Simulation summary

DFT (r2SCAN) predicts that CsCl-type RhIn in Pm-3m (-3% biaxial strain in the (001) plane, other dimensions held) has a lowest q = 0 optical phonon frequency ν_opt (minus sign if imaginary) of 201.1 cm^-1. HSE12s gives AgIn2AsTe2 in I-4m2 (remark: without LO-TO splitting) a maximum zone-center phonon frequency (no LO-TO splitting) of 211 cm^-1. r²SCANh+SOC predicts that orthorhombic PbCaTe2 in Cmmm has a volume per atom of 33.6 Å^3/atom. TM predicts that tetragonal AlGa2InP4 in I-42m has a computed min. direct gap of 1.587 eV. DFT (r2SCAN) gives tetragonal IrV8 in I4/mmm a mean density of states in a window of roughly ±0.2 eV centred on EF of 1.073 states/eV per atom. HLE17 gives cubic indium monophosphide in F-43m (shear strain of +2.4% between the [110] and [001] directions) a computed bandgap of 0.86 eV. In experiments on unstrained InP (zincblende, F-43m), the band gap is 1.41 eV (0 K). hybrid DFT (HSE06) predicts that Zr2PdGa in P4/mmm has a mean density of states in a window of roughly ±0.2 eV centred on EF of 0.607 states/eV per atom. GFN1-xTB (tight binding) gives tetragonal Al2PAs in P-4m2 (under an applied pressure of 2 GPa) a volume per atom of 20.9 Å^3/atom. HSEsol+SOC predicts that YAgZn in P-6m2 has a mean density of states in a window of roughly ±0.4 eV centred on EF of 0.580 states/eV per atom. DFT (r2SCAN) gives tetragonal BiNaOTe in P4/nmm a lowest q = 0 optical phonon frequency ν_opt (minus sign if imaginary) of -42.85 cm^-1. DFT (PBEsol) predicts that rhombohedral ScMgS2 in R-3m has a mean density of states in a window of roughly ±0.2 eV centred on EF of 0.416 states/eV per atom, an average Fermi velocity of 4.696 10⁵ m/s, a Voigt–Reuss–Hill shear modulus of 57.35 GPa, a VRH Young's modulus of 142.1 GPa, a stiffness matrix element C11 of 165.4 GPa and a stiffness matrix element C12 of 48.71 GPa. DFT (PBEsol) gives NdSF in Cmme a maximum local spin moment of 2.879 μB.